amorphous InGaZnO4, Zn atom (bonded to 4 O; 3.82 Å from the defect) at an O vacancy (charge +2; the missing O was bonded to 1 In, 1 Ga and 1 Zn; nearest metals Zn at 2.0 Å, Ga at 2.3 Å, In at 2.5 Å, Ga at 3.1 Å and Ga at 3.3 Å) by r²SCAN (remark: not checked against measurements; a learned potential made the glass; without the cell's charged background, about 0.2 eV higher per unit of positive charge; with the core hole its sign may differ) => Zn 1s binding energy shift in the initial-state approximation, relative to the Zn mean in the pristine film 0.14 eV, initial-state Zn 1s core-level binding energy shift relative to the same atom in the defect-free structure -0.01 eV